Computed values

| Formula | System | Functional | Remark | Transition level above valence band of 4H-SiC (0/-1) [eV] | Transition level below conduction band of 4H-SiC (0/-1) [eV] | Transition level above valence band of amorphous SiO2 (0/-1) [eV] | Transition level below conduction band of amorphous SiO2 (0/-1) [eV] |
|---|---|---|---|---|---|---|---|
| interstitial C near the interface of nitrided SiO2 on 4H-SiC(11-20) | 0.1 Å into the amorphous SiO2 from interface 2, bonded to 1 H + 1 N + 1 Si at charge +2, bonded to 1 O + 2 Si at charge -2 | HSE06 | one site in one model; one charge is only metastable; includes a wider rearrangement of the stack; its rebonding leaves an atom further out short of a bond; the defect moves or rebonds away from this site; this method missed its lab check | 3.95 | -0.82 | 6.55 | 0.92 |